Calculated properties

At the r2SCAN meta-GGA level, TiNi5Al2 (I4/mmm) shows an Im ε_inter at ħω = 3 eV of 15 and an Im ε_inter at ħω = 5 eV of 8.9.

According to r2SCAN meta-GGA, Sr2RhGe2 (C2/m) has an Im ε_inter at ħω = 3 eV of 8.7 and an Im ε_inter at ħω = 5 eV of 5.2.

According to r2SCAN meta-GGA, Ba₂PdSn₃ (Fmmm, No. 69) has an Im ε_inter at ħω = 3 eV of 11 and an Im ε_inter at ħω = 5 eV of 5.6.

According to r2SCAN meta-GGA, AlIrTi₂ (F4̄3m, No. 216) has an Im ε_inter at ħω = 3 eV of 19 and an Im ε_inter at ħω = 5 eV of 12.

At the r2SCAN meta-GGA level, Mo₃Pt₂Rh₃ (Pmmm, No. 47) shows an Im ε_inter at ħω = 0.5 eV of 134, an Im ε_inter at ħω = 0.75 eV of 118, an Im ε_inter at ħω = 1 eV of 83, an Im ε_inter at ħω = 1.25 eV of 61, an Im ε_inter at ħω = 1.5 eV of 56 and an Im ε_inter at ħω = 2 eV of 44.

According to r2SCAN meta-GGA, CoNi₂V (I4̄m2, No. 119) has an Im ε_inter at ħω = 0.5 eV of 57, an Im ε_inter at ħω = 0.75 eV of 42, an Im ε_inter at ħω = 1 eV of 33, an Im ε_inter at ħω = 1.25 eV of 38, an Im ε_inter at ħω = 1.5 eV of 46 and an Im ε_inter at ħω = 2 eV of 42.

According to r2SCAN meta-GGA, Ag₁₂Al₅Sr₂ (R3̄m, No. 166) has an Im ε_inter at ħω = 0.5 eV of 98, an Im ε_inter at ħω = 0.75 eV of 94, an Im ε_inter at ħω = 1 eV of 67, an Im ε_inter at ħω = 1.25 eV of 39, an Im ε_inter at ħω = 1.5 eV of 25 and an Im ε_inter at ħω = 2 eV of 12.

According to r2SCAN+rVV10, AgSb₂ (P3̄m1, No. 164) has an Im ε_inter at ħω = 0.5 eV of 20, an Im ε_inter at ħω = 0.75 eV of 37, an Im ε_inter at ħω = 1 eV of 25, an Im ε_inter at ħω = 1.25 eV of 36, an Im ε_inter at ħω = 1.5 eV of 40 and an Im ε_inter at ħω = 2 eV of 44.